Crystal & Case & Theory & Remark & Energy of the final state relative to the neutral passivated site alone and HF in the gas [eV] \\
\hline
AsGaIn≡As• defect near the interface of Al2O3 on As-ended In0.5Ga0.5As(001) & 1.4 Å into the In0.5Ga0.5As from interface 2, the lower As-terminated (001) face of In0.5Ga0.5As against Al2O3, total charge 0, reaction: among the atoms of As-H + HF, a step that breaks As-H, As-H and Al-F and forms As-F and H-H & r2SCAN & one path at one site in one model; the end is hardly a minimum; not checked against measurements & 0.45 \\